First-principles data

Calculations on YbCu4Ga8 (I4/mmm) with DFT (r2SCAN) yield a ⟨ε2^inter⟩ (800–2500 nm) of 64.
With DFT (r2SCAN), we obtain for Ca2Zn3Al5 (Ibam) a ⟨ε2^inter⟩ (800–2500 nm) of 21.
Calculations on Ta2RhSi2 (C2/m) with DFT (r2SCAN) yield a ⟨ε2^inter⟩ (800–2500 nm) of 37.
With DFT (r2SCAN), we obtain for Rh3ZnGa2 (P-3m1) a ⟨ε2^inter⟩ (800–2500 nm) of 17.